Simulation summary

According to r2SCAN+SOC, the (10-10) Ir1 Pd1 Rh1 surface in P-3m1, trigonal (film 7.0 angstroms in thickness) has a work function of 5.1 eV. According to DFT (PBEsol), a (010) film of Cu1 Pd1 Sr3 (approximately 8 Å thick, indexed in the ordered unit cell, with Ba on the outermost Sr sites) has a work function of 2.4 eV. At the HSE06 hybrid DFT level, a (110) film of CaY2Ru (about 10 Å thick (on the ordered crystal's own axes), with Mg for the outermost Ca) shows a work function of 3.3 eV. At the DFT (PBEsol) level, the (11-20) Se1 Te1 Y2 surface in P63/mmc, hexagonal (film 6.1 angstroms in thickness) shows a work function of 3.0 eV. According to HSE06 hybrid DFT, the (11-20) Co1 Ni1 Pt1 Si3 surface in R3m, rhombohedral (film 3.7 angstroms in thickness) (remark: doubtful: the cells may differ in a second way, such as a distortion that only some of them made, so their differences needn't come from the stated change) has a work function of 5.0 eV. At the MS1 level, a (100) film of Al2 Hf1 Ti2 (slab thickness of about 7 Å, surface indexed in the ordered cell) shows a work function of 3.9 eV. At the HSE06 hybrid DFT level, a (001) film of N3 Sc2 Zr1 (t_film ≈ 10 Å, surface ∥ parent {110}_cubic, outermost Sc → Al) shows a work function of 4.4 eV. According to vdW-DF-C09, the (100) surface of Ti2Pt2In in P4/mbm (11.0 Å film) has a work function of 3.9 eV. At the DFT (PBEsol) level, the (110) Al2 Sc3 Zn1 surface in P4/mmm, tetragonal (film 9.3 angstroms in thickness) shows a work function of 3.8 eV. At the HSE06 hybrid DFT level, the (100) As1 La1 N1 Ru1 surface in P4/nmm, tetragonal (film 8.1 angstroms in thickness) shows a work function of 3.1 eV. At the BEEF-vdW level, the (100) surface of Zr8Au in I4/mmm (4.8 Å film) shows a work function of 3.6 eV. According to HSE06 hybrid DFT, the (100) Ag2 Pt1 surface in P2/m, monoclinic (film 13.9 angstroms in thickness) (remark: doubtful) has a work function of 4.7 eV. At the DFT (PBEsol) level, the (100) surface of Pt2Cu5Ge in Pbam (13.1 Å film) shows a work function of 4.7 eV. At the DFT (PBEsol) level, a (110) film of Cu4 Ni1 (t_film ≈ 8 Å, surface ∥ parent {210}_cubic, outermost Cu → Ir) shows a work function of 4.9 eV. At the r2SCAN+rVV10 level, the (101) Hf4 Ni1 Sn1 surface in P4/mcc, tetragonal (film 8.4 angstroms in thickness) shows a work function of 3.8 eV. At the r2SCAN+SOC level, the (100) surface of Au2PdSn in I-4m2 (6.1 Å film) shows a work function of 4.8 eV. At the r2SCAN meta-GGA level, a (100) film of Hf1 O4 W1 (thickness ≈ 10 Å, indexed as {110} in the underlying tetragonal cell, Se substituted for the outermost O) shows a work function of 5.3 eV. At the r2SCAN meta-GGA level, the (001) surface of Pd4As in P-421c (8.5 Å film) shows a work function of 4.6 eV. At the HSE06 hybrid DFT level, the (100) surface of La3B4 in Immm (7.9 Å film) shows a work function of 2.4 eV. According to r2SCAN+rVV10, the (101) Ge1 Th2 surface in I4/mcm, tetragonal (film 6.9 angstroms in thickness) has a work function of 3.0 eV. According to DFT (PBEsol), the (110) surface of CdSn3Se4 in P4/mmm (11.8 Å film) (remark: doubtful) has a work function of 4.1 eV. At the r2SCAN meta-GGA level, a (001) film of Ca1 Rh1 Sn2 (≈15 Å thick, Sn → Ga substitution at the outermost Sn sites) shows a work function of 4.1 eV. At the DFT (PBEsol) level, the (010) surface of Bi3AsSe3 in P21/m (6.3 Å film) shows a work function of 4.7 eV. At the HSEsol level, the (001) Co4 Ga1 Se8 surface in F-43m, cubic (film 5.0 angstroms in thickness) shows a work function of 5.6 eV. At the HSE06 hybrid DFT level, the (010) Rh1 Si2 Y2 surface in C2/m, monoclinic (film 6.3 angstroms in thickness) shows a work function of 3.7 eV. At the r2SCAN+D3(BJ) level, a sheet of Mo1 Re1 S4 in C2/m, monoclinic (1L nanosheet) shows a work function of 6.0 eV. According to WC, the (110) Pd1 Ru3 Si3 Zr2 surface in Amm2, orthorhombic (film 5.3 angstroms in thickness) has a work function of 4.0 eV. At the HSE06 hybrid DFT level, the (001) Cu1 Ge1 Ta1 surface in Pnma, orthorhombic (film 11.1 angstroms in thickness) shows a work function of 4.3 eV. According to MS-B86bl, the (110) In1 Se4 Y5 surface in I4/m, tetragonal (film 12.9 angstroms in thickness) has a work function of 2.3 eV. According to DFT (PBEsol), a (100) film of Ag1 Mg1 Sr6 (thickness ≈ 9 Å, indexed as {110} in the underlying tetragonal cell) has a work function of 2.7 eV. According to HSE06+D3(BJ), a sheet of S1 Se3 Sn1 Ta1 in Pm, monoclinic (2-layer) (remark: doubtful) has a work function of 5.2 eV. At the r2SCAN+rVV10 level, the (100) Co1 La4 Te2 surface in I4/mmm, tetragonal (film 7.3 angstroms in thickness) shows a work function of 2.7 eV.